DFT results

trigonal Ti4Si2CN in P-3m1 by MS1 -> mean atomic volume 12.6 Å^3/atom
orthorhombic AgMg2F5 in Cmcm, (001)-plane biaxial strain: +2% by SevenNet-l3i5 (machine-learned potential) -> ΔE vs. the undeformed cell 3.684 meV/atom, direction-averaged in-plane stress σ_ip (positive for tension) 2.219 GPa